Simulation summary

## In3CdBi (P21/m)
AM05 results
remark: doubtful: it includes the strain energy of another functional's geometry
formation energy: 0.02 eV/atom

## Cd4HgO5 (C2/m)
AM05 results
formation energy: -0.98 eV/atom

## GeSnC (P-3m1)
rev-vdW-DF2 results
formation energy: 0.60 eV/atom

## tantalum titanium silicide Ta2Ti3Si4 (P21/c, monoclinic)
r2SCAN results
formation energy: -0.76 eV/atom

## Hf-Rh-Cu-Al compound Hf2RhCu3Al2 (P3m1, trigonal)
PBEsol results
formation energy: -0.49 eV/atom

## ZrVNi2Ge4 (P4mm)
r2SCAN results
formation energy: -0.40 eV/atom

## magnesium tin zinc oxide MgSn2Zn3O6 (P4mm, tetragonal)
rev-vdW-DF2 results
formation energy: -1.48 eV/atom

## Y-Ir-Al compound Y2Ir6Al (C2/m, monoclinic)
r2SCAN results
formation energy: -0.70 eV/atom

## Hf2MnS4 (C2/m)
SevenNet-l3i5 (machine-learned potential) results
formation energy: -1.33 eV/atom

## D019 Fe3Sn (P63/mmc, hexagonal)
MS-PBEl results
remark: doubtful: it includes the strain energy of another functional's geometry
formation energy: -0.04 eV/atom

## hafnium tantalum tin selenide HfTa2SnSe8 (P2/m, monoclinic)
BEEF-vdW results
remark: doubtful: it includes the strain energy of another functional's geometry
formation energy: -0.77 eV/atom

## BaLaTe2F (P4/nmm, tetragonal)
r2SCAN results
formation energy: -2.58 eV/atom

## CuBiS (P1)
HSE06 results
remark: doubtful: it includes the strain energy of another functional's geometry
formation energy: -0.19 eV/atom

## potassium gold titanium selenide K2Au2TiSe4 (C222, orthorhombic)
HSE06 results
formation energy: -0.98 eV/atom

## magnesium cadmium zinc telluride MgCd2ZnTe4 (Pmm2, orthorhombic)
vdW-DF3-opt2 results
formation energy: -0.50 eV/atom

## W-Pt-Cu compound WPtCu (I4mm, tetragonal)
PBEsol results
formation energy: 0.07 eV/atom